DFT results

Ni2Cu3 [C2/m, no. 12]
functional: revPBE
remark: doubtful
electronic density of states near the Fermi level (within about 0.2 eV): 0.758 states/eV per atom

GeSi2N4 [Cc, no. 9], ε_[010] = -1.6%, uniaxial
functional: HSE06@PBE
computed min. direct gap: 4.946 eV

GaAl5Sb3As3 [Pm]
functional: HSE06@PBE
computed min. direct gap: 1.189 eV

indium(II) sulfide [Pnnm, no. 58], under biaxial strain of +3.6% in the (100) plane
functional: MACE-MPA-0 (machine-learned potential)
remark: doubtful: it relaxed to a cell whose proportions differ from the given one's by over 8%
lowest zone-center optical phonon frequency (negative if imaginary): 45.40 cm^-1

SrLuAl4Ge4 [P2/m]
functional: PBEsol
electronic density of states near the Fermi level (within about 0.2 eV): 0.210 states/eV per atom

Pd3Au3Sn2 [Pmm2, no. 25], under an applied pressure of 12 GPa
functional: SCAN
electronic density of states near the Fermi level (within about 0.2 eV): 0.342 states/eV per atom

W2PtAl5 [P4/mmm, no. 123]
functional: PBE
atomic volume: 15.3 Å3/atom

HfTaC2 [P4/mmm, no. 123]
functional: PBE
C13: 117.4 GPa
C33: 619.4 GPa
C44: 184.3 GPa
Poisson's ratio (Hill): 0.207
polycrystalline longitudinal elastic wave velocity v_l: 6.431 km/s
isotropic aggregate V_S: 3.910 km/s

AlB5N5P [P3m1, no. 156], under an applied pressure of 4 GPa
functional: PBE+D3(BJ)
a-axis length: 2.642 Å
lattice constant c: 18.04 Å
ρ_calc: 2.773 g/cm³
average nearest-neighbour interatomic distance: 1.599 Å
minimum first-shell coordination distance d_min of B: 1.525 Å
distance from boron to the furthest atom in its first coordination sphere: 1.800 Å

WMoCo6 [P-6m2, no. 187]
functional: r²SCAN
electronic density of states near the Fermi level (within about 0.2 eV): 0.624 states/eV per atom
spin polarization P close to the Fermi level: 10.69 %
maximum local spin moment: 0.931 Bohr magnetons

MnFeCo6 [Fm-3m]
functional: PET-OMat-S (machine-learned potential)
polycrystalline longitudinal elastic wave velocity v_l: 4.879 km/s
isotropic aggregate V_S: 2.962 km/s
Θ_D (elastic): 437.7 K

zinc silicon nitride [P-6m2, no. 187]
functional: LDA
enthalpy of formation: 0.08 eV/atom

Mg3Cd5O8 [Pm, no. 6]
functional: MACE-MPA-0 (machine-learned potential)
lowest zone-center optical phonon frequency (negative if imaginary): 52.65 cm^-1

ScCoSi [Pnma, no. 62], ε_[100] = -0.75%, uniaxial
functional: PBEsol
remark: doubtful: the average over energy may be far from the value at the Fermi level itself, and can even change the other way
electronic density of states near the Fermi level (within about 0.4 eV): 0.556 states/eV per atom

MoN [I4/mmm]
functional: optB88-vdW
electronic density of states near the Fermi level (within about 0.2 eV): 0.489 states/eV per atom
E − E(NiAs-type): 256.3 meV atom⁻¹

BaMn2P2 [I4/mmm, no. 139]
functional: PBE
total magnetic moment per atom: 0.55 Bohr magnetons per atom

Li2ReNi3O8 [R-3m, no. 166]
functional: PBE+U
a-axis length: 5.933 Å
lattice constant c: 14.88 Å

ZrGeSiO6 [P2, no. 3]
functional: PW91
computed VBM–CBM gap: 4.57 eV

CuIn4 [I4/mmm, no. 139]
functional: PBEsol
enthalpy of formation: 0.08 eV/atom

GaAlN2 [P3m1, no. 156]
functional: PBEsol
m_h* (harmonic average over directions): 0.673 m0

CoPdSi2 [P4/mmm, no. 123]
functional: PBEsol
computed VBM–CBM gap: 0.00 eV

BaSrHf2O6 [P4/mmm]
functional: PBEsol
enthalpy of formation: -3.48 eV/atom

zinc tin trioxide [C2/m, no. 12], ε_[001] = -3%, uniaxial
functional: PW91
atomic volume: 12.6 Å3/atom

MnFe3Pt2Pd2 [Pmmm, no. 47]
functional: PBEsol
computed VBM–CBM gap: 0.00 eV